Calculated properties

With rev-vdW-DF2, we obtain for the neutral platinum self-interstitial (Ptᵢ) in Pt₃In₄ (#166) (28 atoms per supercell) an average DOS within approximately ±0.4 eV of the Fermi level of 0.418 states/eV per atom.

Calculations on the neutral ruthenium vacancy (V_Ru) (next to 3 Mo, 5 Ru and 4 W) in W₃Mo₃Ru₇ (#160) (52 atoms per supercell) with PBEsol yield an average DOS within approximately ±0.4 eV of the Fermi level of 0.976 states/eV per atom.

Calculations on WMo₂Ru₅ (#42) with PBEsol yield an average DOS within approximately ±0.4 eV of the Fermi level of 0.843 states/eV per atom, a Voigt–Reuss–Hill shear modulus of 155.8 GPa, a polycrystalline Young's modulus (Hill) of 402.0 GPa, a ν_H of 0.290, a longitudinal wave velocity of the polycrystalline aggregate of 6.377 km s⁻¹ and a polycrystalline transverse sound velocity of 3.467 km s⁻¹.

Calculations on Ag₄AuSnBi₂ (#115) with rMS-RPBEl yield an average DOS within approximately ±0.4 eV of the Fermi level of 0.356 states/eV per atom.

With PBEsol, we obtain for a neutral aluminum-on-ruthenium antisite defect (Al_Ru) (next to 8 Al, 3 Ni and 3 Ru) in Ru₂CoNi₃Al₆ (#156) (48 atoms per supercell) an average DOS within approximately ±0.4 eV of the Fermi level of 0.445 states/eV per atom.

Calculations on Al substituting for Si (site 1 of 3) in NbTi5Si6 (Immm) (1 in 12) with r2SCAN yield an average DOS within approximately ±0.4 eV of the Fermi level of 0.538 states/eV per atom.

Calculations on ordered W₀.₇₅Mo₀.₂₅ (#12) with HSEsol yield an average DOS within approximately ±0.4 eV of the Fermi level of 0.364 states/eV per atom.

Calculations on the neutral sulfur vacancy (V_S) in a sheet of Nb₂CSSe (35 atoms per supercell) with HSE06 yield an average DOS within approximately ±0.4 eV of the Fermi level of 0.242 states/eV per atom.